Computed values

cubic Ti4Ni2O (Fd-3m), (100) slab, terminated by 2 Ni over Ti | r2SCAN | electron work function 4.1 eV